Ca6PdPt5 (space group Cmmm, No. 65) was studied in r²SCAN, where its 3d-projected local density of states at the Fermi level per eV per calcium atom equals 0.13, its 4d-projected local density of states at the Fermi level per eV per palladium atom equals 0.13 and its 5d-projected local density of states at the Fermi level per eV per platinum atom equals 0.14.
Within r²SCAN, NbO2 (space group Pbca) is found to have a 4d-projected local density of states at the Fermi level per eV per niobium atom of 0.27 and a 2p-projected local density of states at the Fermi level per eV per oxygen atom of 0.028.
Within r²SCAN, Y2HfNbN4 (space group P2/m, No. 10) is found to have a 4d-projected local density of states at the Fermi level per eV per yttrium atom of 0.24, a 5d-projected local density of states at the Fermi level per eV per hafnium atom of 0.34, a 4d-projected local density of states at the Fermi level per eV per niobium atom of 1.21 and a 2p-projected local density of states at the Fermi level per eV per nitrogen atom of 0.11.
Within r²SCAN, AcMgTlH (space group P4/nmm, No. 129) is found to have a 6d-projected local density of states at the Fermi level per eV per actinium atom of 0.54, a 5f-projected local density of states at the Fermi level per eV per actinium atom of 0.11, a 6s-projected local density of states at the Fermi level per eV per thallium atom of 0.014, a 6p-projected local density of states at the Fermi level per eV per thallium atom of 0.80 and a 1s-projected local density of states at the Fermi level per eV per hydrogen atom of 0.016.
Hf2CuAl3 (space group Cm) was studied in r²SCAN, where its 5d-projected local density of states at the Fermi level per eV per hafnium atom equals 0.71, its 3d-projected local density of states at the Fermi level per eV per copper atom equals 0.11 and its 3p-projected local density of states at the Fermi level per eV per aluminum atom equals 0.13.
Within r2SCAN+rVV10, ScCr2Te4 (space group C2/m, No. 12) is found to have a 3d-projected local density of states at the Fermi level per eV per scandium atom of 0.63, a 3d-projected local density of states at the Fermi level per eV per chromium atom of 0.52, a 5s-projected local density of states at the Fermi level per eV per tellurium atom of 0.021 and a 5p-projected local density of states at the Fermi level per eV per tellurium atom of 0.16.
Fe3Pd3Pt2 (space group Cmmm, No. 65) was studied in r²SCAN, where its 3d-projected local density of states at the Fermi level per eV per iron atom equals 0.63, its 4d-projected local density of states at the Fermi level per eV per palladium atom equals 0.27 and its 5d-projected local density of states at the Fermi level per eV per platinum atom equals 0.25.
Within r²SCAN, ZrPt6Ga (space group P4/mmm, No. 123) is found to have a 4d-projected local density of states at the Fermi level per eV per zirconium atom of 0.18, a 5d-projected local density of states at the Fermi level per eV per platinum atom of 0.55, a 4s-projected local density of states at the Fermi level per eV per gallium atom of 0.040 and a 4p-projected local density of states at the Fermi level per eV per gallium atom of 0.14.
Within r²SCAN, VCuZn6 (space group P4/mmm) is found to have a 3d-projected local density of states at the Fermi level per eV per vanadium atom of 1.25, a 3d-projected local density of states at the Fermi level per eV per copper atom of 0.11 and a 3d-projected local density of states at the Fermi level per eV per zinc atom of 0.010.
BaIr2In8 (space group C2/m, No. 12) was studied in r²SCAN, where its 5d-projected local density of states at the Fermi level per eV per barium atom equals 0.42, its 5d-projected local density of states at the Fermi level per eV per iridium atom equals 0.44, its 5s-projected local density of states at the Fermi level per eV per indium atom equals 0.036 and its 5p-projected local density of states at the Fermi level per eV per indium atom equals 0.21.
Y2Pt2In3 (space group C2/m, No. 12) was studied in r²SCAN, where its 4d-projected local density of states at the Fermi level per eV per yttrium atom equals 1.06, its 5d-projected local density of states at the Fermi level per eV per platinum atom equals 0.32, its 5s-projected local density of states at the Fermi level per eV per indium atom equals 0.047 and its 5p-projected local density of states at the Fermi level per eV per indium atom equals 0.55.
Within r²SCAN, Ti4Nb3Bi (space group P4/mmm) is found to have a 3d-projected local density of states at the Fermi level per eV per titanium atom of 0.74, a 4d-projected local density of states at the Fermi level per eV per niobium atom of 0.66, a 6s-projected local density of states at the Fermi level per eV per bismuth atom of 0.014 and a 6p-projected local density of states at the Fermi level per eV per bismuth atom of 0.14.
Within r²SCAN, Pb2OsO5 (space group Immm, No. 71) is found to have a 6s-projected local density of states at the Fermi level per eV per lead atom of 0.065, a 6p-projected local density of states at the Fermi level per eV per lead atom of 0.11, a 5d-projected local density of states at the Fermi level per eV per osmium atom of 1.33 and a 2p-projected local density of states at the Fermi level per eV per oxygen atom of 0.26.
Within r²SCAN, Sr2Pd3GaGe4 (space group P-4m2) is found to have a 4d-projected local density of states at the Fermi level per eV per strontium atom of 0.35, a 4d-projected local density of states at the Fermi level per eV per palladium atom of 0.27, a 4s-projected local density of states at the Fermi level per eV per gallium atom of 0.052, a 4p-projected local density of states at the Fermi level per eV per gallium atom of 0.16, a 4s-projected local density of states at the Fermi level per eV per germanium atom of 0.062 and a 4p-projected local density of states at the Fermi level per eV per germanium atom of 0.47.
TiMn2GaC2 (space group P63/mmc) was studied in r²SCAN, where its 3d-projected local density of states at the Fermi level per eV per titanium atom equals 0.63, its 3d-projected local density of states at the Fermi level per eV per manganese atom equals 0.69, its 4s-projected local density of states at the Fermi level per eV per gallium atom equals 0.011, its 4p-projected local density of states at the Fermi level per eV per gallium atom equals 0.13 and its 2p-projected local density of states at the Fermi level per eV per carbon atom equals 0.081.
AuSnSe2 (space group R-3m, No. 166) was studied in r²SCAN, where its 5d-projected local density of states at the Fermi level per eV per gold atom equals 0.096, its 5s-projected local density of states at the Fermi level per eV per tin atom equals 0.15, its 5p-projected local density of states at the Fermi level per eV per tin atom equals 0.094 and its 4p-projected local density of states at the Fermi level per eV per selenium atom equals 0.20.
Within r²SCAN, La5SnGe2 (space group I4/mcm, No. 140) is found to have a 5d-projected local density of states at the Fermi level per eV per lanthanum atom of 1.07, a 4f-projected local density of states at the Fermi level per eV per lanthanum atom of 0.088, a 5s-projected local density of states at the Fermi level per eV per tin atom of 0.011, a 5p-projected local density of states at the Fermi level per eV per tin atom of 0.13, a 4s-projected local density of states at the Fermi level per eV per germanium atom of 0.015 and a 4p-projected local density of states at the Fermi level per eV per germanium atom of 0.23.
La2MnPd3Ge4 (space group P-4m2, No. 115) was studied in r²SCAN, where its 5d-projected local density of states at the Fermi level per eV per lanthanum atom equals 0.49, its 4f-projected local density of states at the Fermi level per eV per lanthanum atom equals 0.084, its 3d-projected local density of states at the Fermi level per eV per manganese atom equals 0.42, its 4d-projected local density of states at the Fermi level per eV per palladium atom equals 0.24, its 4s-projected local density of states at the Fermi level per eV per germanium atom equals 0.047 and its 4p-projected local density of states at the Fermi level per eV per germanium atom equals 0.36.
Y2Ir3Al5 (space group Cmc21, No. 36) was studied in r²SCAN, where its 4d-projected local density of states at the Fermi level per eV per yttrium atom equals 0.56, its 5d-projected local density of states at the Fermi level per eV per iridium atom equals 0.37 and its 3p-projected local density of states at the Fermi level per eV per aluminum atom equals 0.35.
CaY3Rh8 (space group R3m) was studied in r²SCAN, where its 3d-projected local density of states at the Fermi level per eV per calcium atom equals 0.15, its 4d-projected local density of states at the Fermi level per eV per yttrium atom equals 0.30 and its 4d-projected local density of states at the Fermi level per eV per rhodium atom equals 0.60.
Within r²SCAN, LaGa2Ge2 (space group I4/mmm, No. 139) is found to have a 5d-projected local density of states at the Fermi level per eV per lanthanum atom of 0.35, a 4f-projected local density of states at the Fermi level per eV per lanthanum atom of 0.14, a 4s-projected local density of states at the Fermi level per eV per gallium atom of 0.078, a 4p-projected local density of states at the Fermi level per eV per gallium atom of 0.18, a 4s-projected local density of states at the Fermi level per eV per germanium atom of 0.037 and a 4p-projected local density of states at the Fermi level per eV per germanium atom of 0.35.
BaAu2SnSb (space group I-4m2, No. 119) was studied in r2SCAN+rVV10, where its 5d-projected local density of states at the Fermi level per eV per barium atom equals 0.38, its 5d-projected local density of states at the Fermi level per eV per gold atom equals 0.092, its 5s-projected local density of states at the Fermi level per eV per tin atom equals 0.038, its 5p-projected local density of states at the Fermi level per eV per tin atom equals 0.50, its 5s-projected local density of states at the Fermi level per eV per antimony atom equals 0.037 and its 5p-projected local density of states at the Fermi level per eV per antimony atom equals 0.29.
Within r²SCAN, Ag2Zn3 (space group R-3m, No. 166) is found to have a 4d-projected local density of states at the Fermi level per eV per silver atom of 0.031 and a 3d-projected local density of states at the Fermi level per eV per zinc atom of 0.006.
Within r2SCAN+rVV10, InSnTe2 (space group R-3m, No. 166) is found to have a 5s-projected local density of states at the Fermi level per eV per indium atom of 0.45, a 5p-projected local density of states at the Fermi level per eV per indium atom of 0.12, a 5s-projected local density of states at the Fermi level per eV per tin atom of 0.085, a 5p-projected local density of states at the Fermi level per eV per tin atom of 0.30, a 5s-projected local density of states at the Fermi level per eV per tellurium atom of 0.020 and a 5p-projected local density of states at the Fermi level per eV per tellurium atom of 0.34.
Within r²SCAN, Ti4CoN2 (space group Cmcm, No. 63) is found to have a 3d-projected local density of states at the Fermi level per eV per titanium atom of 0.51, a 3d-projected local density of states at the Fermi level per eV per cobalt atom of 0.57 and a 2p-projected local density of states at the Fermi level per eV per nitrogen atom of 0.054.
TiCrB4 (space group Immm, No. 71) was studied in r²SCAN, where its 3d-projected local density of states at the Fermi level per eV per titanium atom equals 0.35, its 3d-projected local density of states at the Fermi level per eV per chromium atom equals 0.56 and its 2p-projected local density of states at the Fermi level per eV per boron atom equals 0.053.
Within r²SCAN, Chevrel-phase Mo3S4 is found to have a 4d-projected local density of states at the Fermi level per eV per molybdenum atom of 0.94 and a 3p-projected local density of states at the Fermi level per eV per sulfur atom of 0.26.
Within r²SCAN, inverse Heusler Mn2NiGe is found to have a 3d-projected local density of states at the Fermi level per eV per manganese atom of 0.55, a 3d-projected local density of states at the Fermi level per eV per nickel atom of 0.52, a 4s-projected local density of states at the Fermi level per eV per germanium atom of 0.026 and a 4p-projected local density of states at the Fermi level per eV per germanium atom of 0.25.
Within r²SCAN, YSc3Ga2 (space group Pmc21) is found to have a 4d-projected local density of states at the Fermi level per eV per yttrium atom of 0.63, a 3d-projected local density of states at the Fermi level per eV per scandium atom of 0.72, a 4s-projected local density of states at the Fermi level per eV per gallium atom of 0.008 and a 4p-projected local density of states at the Fermi level per eV per gallium atom of 0.31.
Ta2Nb2Pd (space group Fmmm, No. 69) was studied in r²SCAN, where its 5d-projected local density of states at the Fermi level per eV per tantalum atom equals 1.09, its 4d-projected local density of states at the Fermi level per eV per niobium atom equals 1.05 and its 4d-projected local density of states at the Fermi level per eV per palladium atom equals 0.31.
La3RhSi3 (space group C2/m) was studied in r²SCAN, where its 5d-projected local density of states at the Fermi level per eV per lanthanum atom equals 0.55, its 4f-projected local density of states at the Fermi level per eV per lanthanum atom equals 0.068, its 4d-projected local density of states at the Fermi level per eV per rhodium atom equals 0.41 and its 3p-projected local density of states at the Fermi level per eV per silicon atom equals 0.21.
Within r²SCAN, BaAu6Zn12 (space group R-3m, No. 166) is found to have a 5d-projected local density of states at the Fermi level per eV per barium atom of 0.78, a 5d-projected local density of states at the Fermi level per eV per gold atom of 0.041 and a 3d-projected local density of states at the Fermi level per eV per zinc atom of 0.005.